At the r²SCAN level, a Ga atom (bonded to 4 O; 3.47 Å from the defect) at an O vacancy with one H 4.0 Å away (charge -1; as H on metal; the missing O was bonded to 1 Ga and 2 Zn; the metals nearest to the vacant site are Zn at 1.4 Å, Zn at 1.7 Å, Ga at 2.1 Å, Ga at 3.1 Å and Zn at 3.2 Å) in amorphous Ga-Zn oxide (Ga:Zn = 1:2) (remark: not checked against measurements; a learned potential made the glass; metals trap two of the electrons, and in HSE06 such forms are almost never as stable as charge +1; without the cell's charged background, about 0.2 eV higher per unit of positive charge; with the core hole its sign may differ) shows an initial-state Ga 1s binding-energy shift (relative to its element's mean in the defect-free film) of 0.44 eV and an initial-state Ga 1s binding-energy shift (relative to the same atom without the defect) of 0.04 eV.
According to r²SCAN, a Ga atom (bonded to 5 O; 3.70 Å from the defect) at interstitial H (charge -1; as a hydroxyl; nearest metals In at 2.1 Å, In at 2.4 Å, In at 2.4 Å, In at 2.7 Å and In at 2.8 Å) in amorphous In-Ga mixed oxide with a molar In-to-Ga ratio of 2:1 (remark: not checked against measurements; a learned potential made the glass; the structure isn't a minimum in HSE06; it may ionize in a larger cell; metals trap two of the electrons, and in HSE06 such forms are almost never as stable as charge +1; without the cell's charged background, about 0.2 eV higher per unit of positive charge; with the core hole its sign may differ) has an initial-state Ga 1s binding-energy shift (relative to its element's mean in the defect-free film) of -0.04 eV and an initial-state Ga 1s binding-energy shift (relative to the same atom without the defect) of -0.03 eV.
At the r²SCAN level, a Ga atom (bonded to 4 O; 3.14 Å from the defect) at an O vacancy (charge +2; the missing O was bonded to 3 Ga; nearest metals Ga at 2.1 Å, Ga at 2.5 Å, Ga at 2.8 Å, Ga at 3.1 Å and Ga at 3.2 Å) in amorphous In-Ga oxide (In:Ga = 1:5) (remark: not checked against measurements; a learned potential made the glass; without the cell's charged background, about 0.2 eV higher per unit of positive charge; with the core hole its sign may differ) shows an initial-state Ga 1s binding-energy shift (relative to its element's mean in the defect-free film) of 0.25 eV and an initial-state Ga 1s binding-energy shift (relative to the same atom without the defect) of 0.17 eV.
At the r²SCAN level, a Ga atom (bonded to 5 O; 2.61 Å from the defect) at interstitial H (charge -1; as H on metal; nearest metals Ga at 1.5 Å, Ga at 2.6 Å, Ga at 2.6 Å, In at 2.9 Å and Zn at 3.2 Å) in amorphous multicomponent oxide with In, Ga and Zn cations in a mole ratio of 1:4:1 (remark: not checked against measurements; a learned potential made the glass; usually not the lowest form at this charge; includes a lasting rearrangement of the glass; without the cell's charged background, about 0.2 eV higher per unit of positive charge; with the core hole its sign may differ) shows an initial-state Ga 1s binding-energy shift (relative to its element's mean in the defect-free film) of -0.44 eV and an initial-state Ga 1s binding-energy shift (relative to the same atom without the defect) of 0.08 eV.
According to r²SCAN, a Ga atom (bonded to 4 O; 3.99 Å from the defect) at an O vacancy holding one H (charge -1; as H on metal; the missing O was bonded to 1 In and 3 Ga; nearest metals Ga at 1.7 Å, Ga at 1.9 Å, Ga at 2.2 Å, In at 2.5 Å and Ga at 3.4 Å) in amorphous In-Ga mixed oxide with a molar In-to-Ga ratio of 1:2 (remark: not checked against measurements; a learned potential made the glass; it may ionize in a larger cell; metals trap two of the electrons, and in HSE06 such forms are almost never as stable as charge +1; without the cell's charged background, about 0.2 eV higher per unit of positive charge; with the core hole its sign may differ) has an initial-state Ga 1s binding-energy shift (relative to its element's mean in the defect-free film) of 0.16 eV and an initial-state Ga 1s binding-energy shift (relative to the same atom without the defect) of -0.01 eV.
At the r²SCAN level, a Ga atom (neighbours O at 1.82, 1.84 and 1.89 Å; H at 1.58 Å; nearest metal Ga at 2.98 Å; 1.58 Å from the defect) at an O vacancy holding two H (charge +2; as one H on metal and a hydroxyl; the missing O was bonded to 2 In and 1 Ga; nearest metals Ga at 1.8 Å, In at 2.3 Å, In at 2.9 Å, In at 3.7 Å and Ga at 3.7 Å) in amorphous In-Ga mixed oxide with a molar In-to-Ga ratio of 1:1 (remark: not checked against measurements; a learned potential made the glass; without the cell's charged background, about 0.2 eV higher per unit of positive charge; with the core hole its sign may differ) shows an initial-state Ga 1s binding-energy shift (relative to its element's mean in the defect-free film) of 0.26 eV and an initial-state Ga 1s binding-energy shift (relative to the same atom without the defect) of 0.34 eV.
At the r²SCAN level, a Ga atom (neighbours O at 1.85, 1.87, 1.92, 1.96 and 2.07 Å; nearest metal Ga at 2.89 Å) in amorphous Ga-Zn mixed oxide with a molar Ga-to-Zn ratio of 5:1 (pristine, quenched model 6) (remark: not checked against measurements; a learned potential made the glass) shows an initial-state Ga 1s binding-energy shift (relative to its element's mean in the defect-free film) of -0.34 eV.
At the r²SCAN level, a Ga atom (bonded to 4 O; 2.76 Å from the defect) at an O vacancy holding one H (charge -1; as H on metal; the missing O was bonded to 1 Ga and 3 Zn; nearest metals Ga at 1.8 Å, Zn at 2.6 Å, Zn at 2.6 Å, Zn at 2.7 Å and Ga at 2.8 Å) in amorphous Ga-Zn mixed oxide with a molar Ga-to-Zn ratio of 1:1 (remark: not checked against measurements; a learned potential made the glass; metals trap two of the electrons; includes a lasting rearrangement of the glass; without the cell's charged background, about 0.2 eV higher per unit of positive charge; with the core hole its sign may differ) shows an initial-state Ga 1s binding-energy shift (relative to its element's mean in the defect-free film) of -0.05 eV and an initial-state Ga 1s binding-energy shift (relative to the same atom without the defect) of 0.02 eV.
At the r²SCAN level, a Ga atom (bonded to 4 O; 3.76 Å from the defect) at an O vacancy holding one H (charge -1; as H on metal; the missing O was bonded to 2 In and 2 Ga; nearest metals Ga at 1.6 Å, In at 2.1 Å, Ga at 2.2 Å, In at 2.8 Å and Zn at 3.4 Å) in amorphous multicomponent oxide with In, Ga and Zn cations in a mole ratio of 3:2:1 (remark: not checked against measurements; a learned potential made the glass; it may ionize in a larger cell; metals trap two of the electrons, and in HSE06 such forms are almost never as stable as charge +1; without the cell's charged background, about 0.2 eV higher per unit of positive charge; with the core hole its sign may differ) shows an initial-state Ga 1s binding-energy shift (relative to its element's mean in the defect-free film) of -0.21 eV and an initial-state Ga 1s binding-energy shift (relative to the same atom without the defect) of -0.24 eV.
According to r²SCAN, a Ga atom (bonded to 4 O; 3.50 Å from the defect) at interstitial H (charge -1; as H on metal; nearest metals Zn at 1.6 Å, Zn at 1.9 Å, Zn at 2.7 Å, Ga at 2.9 Å and Zn at 3.3 Å) in amorphous multicomponent oxide with In, Ga and Zn cations in a mole ratio of 1:3:6 (remark: not checked against measurements; a learned potential made the glass; usually not the lowest form at this charge; includes a lasting rearrangement of the glass; without the cell's charged background, about 0.2 eV higher per unit of positive charge; with the core hole its sign may differ) has an initial-state Ga 1s binding-energy shift (relative to its element's mean in the defect-free film) of 0.15 eV and an initial-state Ga 1s binding-energy shift (relative to the same atom without the defect) of 0.05 eV.
According to r²SCAN, a Ga atom (bonded to 4 O and 1 H; to 4 O without the defect; 1.80 Å from the defect) at an O vacancy with one H 4.0 Å away (charge +1; as H on metal; the missing O was bonded to 1 In and 2 Zn; the metals nearest to the vacant site are Zn at 1.8 Å, In at 2.2 Å, Zn at 2.3 Å, In at 2.8 Å and Ga at 3.1 Å) in amorphous InGaZnO4 (cooled at 270 K/ps) (remark: not checked against measurements; a learned potential made the glass; includes a lasting rearrangement of the glass; without the cell's charged background, about 0.2 eV higher per unit of positive charge; with the core hole its sign may differ) has an initial-state Ga 1s binding-energy shift (relative to its element's mean in the defect-free film) of 0.32 eV and an initial-state Ga 1s binding-energy shift (relative to the same atom without the defect) of -0.01 eV.
According to r²SCAN, a Ga atom (bonded to 4 O; 3.63 Å from the defect) at interstitial H (charge -1; as a hydroxyl; nearest metals Ga at 2.4 Å, Ga at 2.5 Å, Ga at 2.7 Å, Ga at 2.9 Å and Ga at 3.2 Å) in amorphous Ga₂O₃ (remark: not checked against measurements; a learned potential made the glass; metals trap two of the electrons; includes a lasting rearrangement of the glass; without the cell's charged background, about 0.2 eV higher per unit of positive charge; with the core hole its sign may differ) has an initial-state Ga 1s binding-energy shift (relative to its element's mean in the defect-free film) of 0.15 eV and an initial-state Ga 1s binding-energy shift (relative to the same atom without the defect) of -0.11 eV.
According to r²SCAN, a Ga atom (neighbours O at 1.80, 1.86, 1.86 and 1.98 Å; nearest metal Ga at 2.99 Å; 2.76 Å from the defect) at an O vacancy (charge +2; the missing O was bonded to 2 Ga and 1 Zn; nearest metals Zn at 1.9 Å, Ga at 2.5 Å, Ga at 2.8 Å, Ga at 2.8 Å and Ga at 3.2 Å) in amorphous Ga-Zn mixed oxide with a molar Ga-to-Zn ratio of 2:1 (remark: not checked against measurements; a learned potential made the glass; without the cell's charged background, about 0.2 eV higher per unit of positive charge; with the core hole its sign may differ) has an initial-state Ga 1s binding-energy shift (relative to its element's mean in the defect-free film) of 0.38 eV and an initial-state Ga 1s binding-energy shift (relative to the same atom without the defect) of 0.37 eV.
According to r²SCAN, a Ga atom (bonded to 5 O; 3.43 Å from the defect) at interstitial H (charge -1; as H on metal; nearest metals Ga at 1.5 Å, Ga at 2.6 Å, Ga at 2.8 Å, Ga at 3.4 Å and Zn at 3.4 Å) in amorphous multicomponent oxide with In, Ga and Zn cations in a mole ratio of 1:2:1 (remark: not checked against measurements; a learned potential made the glass; usually not the lowest form at this charge; includes a lasting rearrangement of the glass; without the cell's charged background, about 0.2 eV higher per unit of positive charge; with the core hole its sign may differ) has an initial-state Ga 1s binding-energy shift (relative to its element's mean in the defect-free film) of -0.24 eV and an initial-state Ga 1s binding-energy shift (relative to the same atom without the defect) of 0.13 eV.
At the r²SCAN level, a Ga atom (bonded to 4 O and 1 H; to 5 O without the defect; 1.83 Å from the defect) at an O vacancy holding one H (charge -1; as H on metal; the missing O was bonded to 1 Ga and 3 Zn; nearest metals Zn at 1.6 Å, Zn at 2.2 Å, Zn at 2.2 Å, Ga at 2.3 Å and Zn at 3.3 Å) in amorphous Ga-Zn mixed oxide with a molar Ga-to-Zn ratio of 1:5 (remark: not checked against measurements; a learned potential made the glass; it may ionize in a larger cell; metals trap two of the electrons, and in HSE06 such forms are almost never as stable as charge +1; without the cell's charged background, about 0.2 eV higher per unit of positive charge; with the core hole its sign may differ) shows an initial-state Ga 1s binding-energy shift (relative to its element's mean in the defect-free film) of 0.00 eV and an initial-state Ga 1s binding-energy shift (relative to the same atom without the defect) of 0.12 eV.
According to r²SCAN, a Ga atom (bonded to 6 O; 3.88 Å from the defect) at an O vacancy holding two H (charge 0; as two H on metals; the missing O was bonded to 4 In; nearest metals In at 2.2 Å, In at 2.2 Å, In at 2.2 Å, In at 2.4 Å and In at 3.7 Å) in amorphous In-Ga mixed oxide with a molar In-to-Ga ratio of 3:1 (remark: not checked against measurements; a learned potential made the glass; with the core hole its sign may differ) has an initial-state Ga 1s binding-energy shift (relative to its element's mean in the defect-free film) of 0.28 eV and an initial-state Ga 1s binding-energy shift (relative to the same atom without the defect) of 0.01 eV.
At the r²SCAN level, a Ga atom (bonded to 5 O; to 4 O without the defect; 3.72 Å from the defect) at interstitial H (charge +1; as a hydroxyl; nearest metals Ga at 2.5 Å, In at 2.7 Å, In at 2.9 Å, Zn at 3.1 Å and Ga at 3.1 Å) in amorphous In-Ga-Zn oxide (In:Ga:Zn = 2:3:1) (remark: not checked against measurements; a learned potential made the glass; without the cell's charged background, about 0.2 eV higher per unit of positive charge; with the core hole its sign may differ) shows an initial-state Ga 1s binding-energy shift (relative to its element's mean in the defect-free film) of 0.05 eV and an initial-state Ga 1s binding-energy shift (relative to the same atom without the defect) of 0.03 eV.
At the r²SCAN level, a Ga atom (bonded to 4 O; 3.85 Å from the defect) at an O vacancy holding one H (charge +1; as H on metal; the missing O was bonded to 3 In; nearest metals In at 1.9 Å, In at 2.1 Å, In at 2.3 Å, In at 3.1 Å and Ga at 3.3 Å) in amorphous multicomponent oxide with In, Ga and Zn cations in a mole ratio of 2:1:1 (remark: not checked against measurements; a learned potential made the glass; without the cell's charged background, about 0.2 eV higher per unit of positive charge; with the core hole its sign may differ) shows an initial-state Ga 1s binding-energy shift (relative to its element's mean in the defect-free film) of -0.04 eV and an initial-state Ga 1s binding-energy shift (relative to the same atom without the defect) of 0.07 eV.